Simulation summary

Lu2 Ni2 O7 (space group Fd-3m, No. 227) was studied in BEEF-vdW, where its bulk modulus K equals 181 GPa.
H1 Mg1 Ra1 Sb1 (space group P3m1, No. 156) was studied in r²SCAN, where its bulk modulus K equals 36 GPa.
Within r²SCAN, Cd3 Mg1 Te6 Zn2 (space group P3m1, No. 156) is found to have a bulk modulus K of 42 GPa.
Nb3 Ta2 Ti2 (space group R-3m, No. 166) was studied in rVV10, where its bulk modulus K equals 158 GPa.
Pd7PbP2 (space group I4/mmm) was studied in PET-OMat-S (machine-learned potential), where its bulk modulus K equals 135 GPa.
Within r²SCAN, ordered LaIn0.25Ga0.75O3 (space group P-1, No. 2) is found to have a bulk modulus K of 170 GPa.
Ga6 Ni1 Sr1 (space group P4/mmm, No. 123) was studied in HSE06, where its bulk modulus K equals 70 GPa.
Within GGA-PBEsol, Hf2 Si1 (space group P-62m, No. 189) is found to have a bulk modulus K of 147 GPa.
Within GGA-PBEsol, IrNi (space group I41/amd) is found to have a bulk modulus K of 315 GPa.
Within GGA-PBEsol, H6 Rb2 Si1 (space group Fm-3m, No. 225) is found to have a bulk modulus K of 20 GPa.
Within PET-MAD-S 1.6 (machine-learned potential), Ir3 Nb4 Pt1 (space group P2/m, No. 10) is found to have a bulk modulus K of 236 GPa.
C4 Ta1 V2 W1 (space group C2/m, No. 12) was studied in GGA-PBEsol, where its bulk modulus K equals 336 GPa.
Ni1 Sn1 V6 (space group Pm-3, No. 200) was studied in SevenNet-l3i5 (machine-learned potential), where its bulk modulus K equals 154 GPa.
Co4 Cu1 Pt5 (space group P4/mmm, No. 123) was studied in MACE-MPA-0 (machine-learned potential), where its bulk modulus K equals 225 GPa.
AgSi2AsP2 (space group Cc) was studied in PET-OMat-S (machine-learned potential), where its bulk modulus K equals 73 GPa.
Rh1 Ti6 W5 (space group Immm, No. 71) was studied in SevenNet-l3i5 (machine-learned potential), where its bulk modulus K equals 190 GPa.
Within PET-OMat-S (machine-learned potential), CoRuAs (space group F-43m) is found to have a bulk modulus K of 194 GPa.
Ba1 Ga3 H3 Ra2 Si3 (space group R3, No. 146) was studied in GGA-PBEsol, where its bulk modulus K equals 51 GPa.
Within GGA-PBEsol, Al4 Ni3 Ru1 (space group P4/mmm, No. 123) is found to have a bulk modulus K of 185 GPa.
ZnIn2GeAs4 (space group I-42m) was studied in PET-OMat-S (machine-learned potential), where its bulk modulus K equals 53 GPa.
Bi1 Cs1 Ge1 I6 (space group P-31c, No. 163) was studied in MACE-MPA-0 (machine-learned potential), where its bulk modulus K equals 9 GPa.
Li2CdSiTe4 (space group I-42m) was studied in GGA-PBEsol, where its bulk modulus K equals 30 GPa.
Within vdW-DF2, COSe (space group R3m) (on the lattice of COS) is found to have a bulk modulus K of 16 GPa.
Within GGA-PBEsol, Ta5WCo4 (space group P4/mmm) is found to have a bulk modulus K of 246 GPa.